ScInN2 [P-4m2, No. 115]; PBEsol; long-wavelength refractive index (mean over directions): 2.621